DFT results

gas-phase dissociative ionization e⁻ + C6H5Cl → C6H4Cl⁺ (SMILES Clc1[c]cccc1) + H + 2 e⁻, parent molecule: chlorobenzene
functional: ωB97M-V//ωB97X-D3(BJ)
thermochemical threshold energy at 0 K: 13.44 eV

electron-impact cracking of ReO3H gas to ReO2H⁺ + O + 2e⁻
functional: CCSD(T)//ωB97X-D3(BJ)
remark: not checked against measurements; some of this molecule's thresholds have a large triples correction
thermochemical threshold energy at 0 K: 16.02 eV

gas-phase dissociative ionization e⁻ + MoCp(allyl)(CO) → Mo(allyl)(CO)⁺ + Cp + 2 e⁻
functional: r2SCAN-D4//ωB97X-D3(BJ)
remark: not checked against measurements; a ground state's spin is unsure
thermochemical threshold energy at 0 K: 10.96 eV

the gas-phase dissociative ionization e⁻ + AlMe(OAc) → Al(OAc) + CH3⁺ + 2 e⁻
functional: B2GP-PLYP-D3(BJ)//ωB97X-D3(BJ)
remark: not checked against measurements
thermochemical threshold energy at 0 K: 11.62 eV

the gas-phase dissociative ionization e⁻ + RuOI → RuO⁺ + I + 2 e⁻
functional: r2SCAN-D4//ωB97X-D3(BJ)
remark: not checked against measurements; includes a large, rough spin-orbit shift; a ground state's spin is unsure
thermochemical threshold energy at 0 K: 11.76 eV

dissociative (e,2e) ionization of gas-phase Ru(CO)4(PF3) to CO⁺ and neutral Ru(CO)3(PF3)
functional: r2SCAN-D4//ωB97X-D3(BJ)
remark: not checked against measurements
thermochemical threshold energy at 0 K: 15.46 eV

dissociative (e,2e) ionization of gas-phase Ni(CO)(N2) to CO⁺ and neutral Ni(N2)
functional: CCSD(T)//ωB97X-D3(BJ)
remark: not checked against measurements; some of this molecule's thresholds have a large triples correction
thermochemical threshold energy at 0 K: 16.24 eV

the gas-phase dissociative electron attachment e⁻ + MoO(acac) → Mo(acac) + O⁻, acac: acetylacetonato
functional: ωB97M-V//ωB97X-D3(BJ)
remark: not checked against measurements; a ground state's spin is unsure
thermochemical threshold energy at 0 K: 5.66 eV

electron-impact cracking of SeOBr2 gas to SeBr2⁺ + O + 2e⁻
functional: ωB97M-V//ωB97X-D3(BJ)
remark: not checked against measurements
thermochemical threshold energy at 0 K: 12.34 eV

the gas-phase dissociative ionization e⁻ + IrCp(CO)(NMe3) → Ir(CO)(NMe3) + Cp⁺ + 2 e⁻
functional: ωB97M-V//ωB97X-D3(BJ)
remark: not checked against measurements
thermochemical threshold energy at 0 K: 11.34 eV

gas-phase dissociative ionization e⁻ + Hf(OMe)4 → Hf(OMe)3 + OCH3⁺ (rearranged) + 2 e⁻
functional: B2GP-PLYP-D3(BJ)//ωB97X-D3(BJ)
remark: not checked against measurements
thermochemical threshold energy at 0 K: 12.34 eV

electron-attachment-induced cleavage of vapor-phase IrF(CO)2 into neutral Ir(CO)2 and the atomic fluorine anion
functional: PBE0-D3(BJ)//ωB97X-D3(BJ)
remark: not checked against measurements
thermochemical threshold energy at 0 K: 1.46 eV

gas-phase dissociative ionization e⁻ + AlCl2(OiPr) → AlCl(OiPr)⁺ (rearranged) + Cl + 2 e⁻
functional: CCSD(T)//ωB97X-D3(BJ)
remark: not checked against measurements
thermochemical threshold energy at 0 K: 12.14 eV

gas-phase dissociative electron attachment e⁻ + ZnH(NEtMe) → ZnH + NEtMe⁻
functional: B2GP-PLYP-D3(BJ)//ωB97X-D3(BJ)
remark: not checked against measurements
thermochemical threshold energy at 0 K: 2.47 eV

gas-phase dissociative ionization e⁻ + Ga(NEtMe)3 → Ga(NEtMe)2⁺ + NEtMe + 2 e⁻
functional: ωB97M-V//ωB97X-D3(BJ)
remark: not checked against measurements
thermochemical threshold energy at 0 K: 8.94 eV

the gas-phase dissociative electron attachment e⁻ + HfCl2(OH)2 → HfCl2(OH) + OH⁻
functional: PBE0-D3(BJ)//ωB97X-D3(BJ)
remark: not checked against measurements
thermochemical threshold energy at 0 K: 4.00 eV

gas-phase dissociative ionization e⁻ + AlMeF2 → AlF2⁺ + CH3 + 2 e⁻
functional: PBE0-D3(BJ)//ωB97X-D3(BJ)
remark: not checked against measurements
thermochemical threshold energy at 0 K: 12.29 eV

gas-phase dissociative electron attachment e⁻ + guan → (CH3)2CHNCNCH(CH3)2 + NMe2⁻, parent molecule: the neutral radical of the N,N'-diisopropyl-2-dimethylamidoguanidinato ligand
functional: r2SCAN-D4//ωB97X-D3(BJ)
remark: not checked against measurements
thermochemical threshold energy at 0 K: 0.26 eV

dissociative electron ionisation of an isolated VI molecule (products: V, I⁺, 2 e⁻)
functional: PBE0-D3(BJ)//ωB97X-D3(BJ)
remark: not checked against measurements; includes a large, rough spin-orbit shift; a ground state's spin is unsure
thermochemical threshold energy at 0 K: 13.78 eV

electron-attachment-induced cleavage of vapor-phase SnOCl into neutral SnCl and the atomic oxygen anion
functional: r2SCAN-D4//ωB97X-D3(BJ)
remark: not checked against measurements
thermochemical threshold energy at 0 K: 2.08 eV

the gas-phase ion-pair formation e⁻ + SeEtCl → SeCl⁻ + C2H5⁺ + e⁻
functional: CCSD(T)//ωB97X-D3(BJ)
remark: not checked against measurements
thermochemical threshold energy at 0 K: 8.26 eV

the gas-phase dissociative ionization e⁻ + SeCl(NCO) → Se(NCO) + Cl⁺ + 2 e⁻
functional: ωB97M-V//ωB97X-D3(BJ)
remark: not checked against measurements
thermochemical threshold energy at 0 K: 15.46 eV

electron-impact cracking of CF3CF=CHF gas to F⁺ + CF3CFCH + 2e⁻, parent molecule: (Z)-1,2,3,3,3-pentafluoropropene
functional: CCSD(T)//ωB97X-D3(BJ)
thermochemical threshold energy at 0 K: 22.52 eV

gas-phase dissociative ionization e⁻ + Ru(cod)(CO)2 → Ru(CO)2 + cod⁺ + 2 e⁻, cod: 1,5-cyclooctadiene
functional: B2GP-PLYP-D3(BJ)//ωB97X-D3(BJ)
remark: not checked against measurements
thermochemical threshold energy at 0 K: 11.51 eV

gas-phase dissociative ionization e⁻ + MgEt(NH2) → Mg(NH2) + C2H5⁺ + 2 e⁻
functional: r2SCAN-D4//ωB97X-D3(BJ)
remark: not checked against measurements
thermochemical threshold energy at 0 K: 10.39 eV

dissociative attachment process e + AgCl(N2) → Cl + Ag(N2)⁻ in the gas phase
functional: B2GP-PLYP-D3(BJ)//ωB97X-D3(BJ)
remark: not checked against measurements
thermochemical threshold energy at 0 K: 2.48 eV

gas-phase dissociative ionization e⁻ + MoMe(CO) → Mo(CO)⁺ + CH3 + 2 e⁻
functional: CCSD(T)//ωB97X-D3(BJ)
remark: not checked against measurements
thermochemical threshold energy at 0 K: 8.93 eV

the gas-phase ion-pair formation e⁻ + Cu(allyl)2 → Cu(allyl)⁺ + allyl⁻ + e⁻
functional: PBE0-D3(BJ)//ωB97X-D3(BJ)
remark: not checked against measurements
thermochemical threshold energy at 0 K: 8.35 eV

the gas-phase dissociative ionization e⁻ + WCl5(OH2) → WCl4(OH2) + Cl⁺ + 2 e⁻
functional: PBE0-D3(BJ)//ωB97X-D3(BJ)
remark: not checked against measurements
thermochemical threshold energy at 0 K: 15.68 eV

gas-phase ion-pair formation e⁻ + LaCl3(SMe2) → LaCl2(SMe2)⁺ + Cl⁻ + e⁻
functional: r2SCAN-D4//ωB97X-D3(BJ)
remark: not checked against measurements
thermochemical threshold energy at 0 K: 7.00 eV

gas-phase dissociative ionization e⁻ + SbCl2(NHMe) → SbCl(NHMe) + Cl⁺ + 2 e⁻
functional: ωB97M-V//ωB97X-D3(BJ)
remark: not checked against measurements
thermochemical threshold energy at 0 K: 16.48 eV

the gas-phase ion-pair formation e⁻ + Ga(O2CH)3 → Ga(O2CH)2⁺ + O2CH⁻ + e⁻
functional: ωB97M-V//ωB97X-D3(BJ)
remark: not checked against measurements
thermochemical threshold energy at 0 K: 8.23 eV